DFT results

compound & system & method & remark & coadsorption energy E$_{coads}$ of both reactant molecules (negative = bound) [eV] \\
\hline
a-SiO$_2$ (4.1 OH/nm²) & etch step (*O)3SiF + HCl(g) + NH3(g) → (*O)2SiClF + *OH + NH3(g) (HCl breaking the Si-O back bond, with NH3 as the proton's relay), attack on the 1.63 Å bond of the Si with pre-reaction bonds to F (1.58 Å) and O (1.60, 1.61, 1.63 Å), in a cell of 1.45 nm² & HSE06-D3(BJ)//r2SCAN+rVV10 & not checked against measurements; a proton is already shared or passed in the adsorbed state; one patch of a glass that a learned potential made; one site of one small amorphous model; the reference surface relaxed to a lower form; the surface is metastable, as it has a lower form & -1.67 \\